Simulation summary

HSE06 hybrid DFT predicts that a complex of a substitutional Sn dopant and a substitutional Sn dopant in diamond (C) (remark: Sn_C–Sn_C(-2) may not be converged) has a total magnetic moment in charge state -2 of 0 μ_B.